Computed values

Calculations on a Si dangling bond (backed by three O) with added O near the interface of SiO2 on the polar faces of 4H-SiC (a-SiO2, 4.6 Å from interface 1 with the Si-terminated (0001) face of 4H-SiC) with HSE06 hybrid DFT (remark: one site in one model; the site was built around H, so may be tight; a lower structure may be missing; not checked against measurements) yield an O binding energy at fixed charge state q = 0 (free-atom reference, positive = bound) of 4.98 eV and an oxygen binding energy referenced to the isolated atom (ε_F = E_VBM of 4H-SiC, positive if favorable) of 2.91 eV.
Calculations on a regular Si-Si bond with added O near the SiO2/Si(001) interface (model 3) (distance from interface 1 into the Si: 1.6 Å) with HISS (remark: one site in one model; not checked against measurements) yield an O binding energy at fixed charge state q = +1 (free-atom reference, positive = bound) of 6.93 eV, an O binding energy at fixed charge state q = 0 (free-atom reference, positive = bound) of 7.09 eV, an E_b vs. free O atom (E_F = E_V of Si, positive if bound) of 7.09 eV, a binding energy E_b with respect to a free O atom (E_F at Si mid-gap, E_b > 0 if bound) of 7.09 eV and an E_bind (isolated O atom reference, E_F = E_CBM(Si), > 0 if bound) of 7.09 eV.